Zr₂Se₃Te, 2D sheet by GGA-PBE -> E_vac − E_CBM 5.35 eV
GeSb₂Se₄, 2D sheet by r²SCAN (remark: doubtful) -> E_vac − E_CBM 5.54 eV